DFT results

PET-OMat-S (machine-learned potential) run on Pb₂SiGe₃ (P3m1), +3% biaxial strain in the (0001) plane finished: energy relative to the unstrained cell = 14.23 meV/atom, mean in-plane stress, positive in tension = 2.458 GPa
PET-OMat-S (machine-learned potential) run on NiFeP₂Br₂ (Pm), -1.2% biaxial strain in the (001) plane (remark: doubtful: it relaxed to a cell whose proportions differ from the given one's by over 8%) finished: energy relative to the unstrained cell = 1.477 meV/atom, mean in-plane stress, positive in tension = -1.080 GPa
DFT (PBEsol) run on Zr2TiGeO8 (Cm), -3.6% biaxial strain in the (010) plane, other dimensions held finished: energy relative to the unstrained cell = 48.52 meV/atom, mean in-plane stress, positive in tension = -17.68 GPa
PET-OMat-S+D3(BJ) (machine-learned potential) run on InScN₂ (P3m1), +0.75% biaxial strain in the (0001) plane finished: energy relative to the unstrained cell = 1.018 meV/atom, mean in-plane stress, positive in tension = 1.421 GPa
DFT (PBEsol) run on In₂Sc₃N₅ (I4/mmm), +3% biaxial strain in the (001) plane finished: energy relative to the unstrained cell = 21.38 meV/atom, mean in-plane stress, positive in tension = 9.203 GPa
PET-MAD-S 1.6 (machine-learned potential) run on NbHfSe₄, atomically thin sheet, +0.5% uniaxial strain in its plane, at right angles to a shortest lattice vector finished: energy relative to the unstrained cell = 0.172 meV/atom, uniaxial stress, positive in tension = 0.297 N/m
PET-OMat-S (machine-learned potential) run on Ge3N4 (P31c), +2% biaxial strain in the (0001) plane, other dimensions held finished: energy relative to the unstrained cell = 12.07 meV/atom, mean in-plane stress, positive in tension = 7.369 GPa
PET-OMat-S+D3(BJ) (machine-learned potential) run on Al₂GaYN₄ (P3m1), -2% uniaxial strain along [0001] finished: energy relative to the unstrained cell = 3.764 meV/atom, uniaxial stress, positive in tension = -4.575 GPa
MACE-MPA-0 (machine-learned potential) run on NbTa₂C₃ (Immm), -1.2% uniaxial strain along [100] finished: energy relative to the unstrained cell = 2.537 meV/atom, uniaxial stress, positive in tension = -6.035 GPa
PET-MAD-S 1.6+D3(BJ) (machine-learned potential) run on GaIn₂N₃ (Cm), +2.4% uniaxial strain along [001] finished: energy relative to the unstrained cell = 4.281 meV/atom, uniaxial stress, positive in tension = 4.170 GPa
DFT (PBE) run on Zn₂MgO₃ (Cmc2₁), +1.6% uniaxial strain along [010], other dimensions held finished: energy relative to the unstrained cell = 1.662 meV/atom, uniaxial stress, positive in tension = 2.931 GPa
DFT (PBE) run on rhombohedral BaTiO3 (R3m), +2% uniaxial strain along [0001], other dimensions held finished: energy relative to the unstrained cell = 2.798 meV/atom, uniaxial stress, positive in tension = 3.513 GPa
PET-OMat-S (machine-learned potential) run on NaCu3F7 (C2/c), -3% biaxial strain in the (010) plane finished: energy relative to the unstrained cell = 9.633 meV/atom, mean in-plane stress, positive in tension = -4.207 GPa
DFT (PBEsol) run on Ta₂O₅ (C2/m), -1.6% uniaxial strain along [010] finished: energy relative to the unstrained cell = 0.724 meV/atom, uniaxial stress, positive in tension = -1.040 GPa
WC run on Hf3NbO8 (Amm2), +1.5% biaxial strain in the (001) plane finished: energy relative to the unstrained cell = 8.782 meV/atom, mean in-plane stress, positive in tension = 8.738 GPa
r2SCAN meta-GGA run on PbSn₃Ge₄Si₄ (Cm), -1% uniaxial strain along [010] finished: energy relative to the unstrained cell = 0.963 meV/atom, uniaxial stress, positive in tension = -1.113 GPa